DFT results

Calculations on BaIrZn3 (I4mm) with r2SCAN yield a formation energy per atom of -0.22 eV/atom.